Simulation summary

Crystal, Case, Functional, Remark, Reaction energy from separated reactants to separated products [eV]
"threefold-coordinated Si with two O and one Si neighbours and an unpaired dangling bond, near the SiO2/Si(111) interface", "1.4 Å into the amorphous SiO2 from interface 1, total charge 0, reaction: Si• + HF → Si-F + H", HISS, one path at one site in one model; not checked against measurements, -0.74
Si3≡Si• dangling bond near the HfSiO4/Si(001) interface, "0.6 Å into the Si from interface 1, the upper (001) face of Si against HfSiO4, total charge 0, reaction: Si• + HF → Si-F + H", HSE06, one path at one site in one model; not checked against measurements, 0.48
"an As dangling bond (backed by one As, one Ga and one In) near the interface of Al2O3 on As-terminated In0.5Ga0.5As(001)", "1.4 Å into the In0.5Ga0.5As from interface 2, the lower As-terminated (001) face of In0.5Ga0.5As against Al2O3, total charge 0, reaction: As• + H2 → As-H + H", HSE06, one path at one site in one model; the dangling bond's spin starts on another atom; not checked against measurements, 1.56
a Si dangling bond (backed by two C and one O) near the interface of SiO2 on 3C-SiC(001), "0.8 Å into the 3C-SiC from interface 1, total charge 0, reaction: Si• + HF → Si-F + H", HISS, one path at one site in one model; not checked against measurements, 0.32